Computed values

Q: What does rMS-RPBEl give for Pb4ZnCdSn2Te8 (I4/mmm) (remark: doubtful: it includes the strain energy of another functional's geometry)?
A: The alloy formation enthalpy from the P4/mmm parent compounds Pb2CdSnTe4 and Pb2ZnSnTe4 is -1.508 meV atom⁻¹.